Calculated properties

When the elementary step AlF₂* + * → AlF* + F* on NiAl(100) with Al termination is calculated with rev-vdW-DF2, the Al-F distance in the transition state (breaking bond) is 2.94 Å, the magnitude of the transition state's imaginary frequency (rigid slab) is 68 cm-1, the net Bader charge on the adsorbate in the transition state is -1.17 e and the zero-point correction to the forward barrier is -0.02 eV.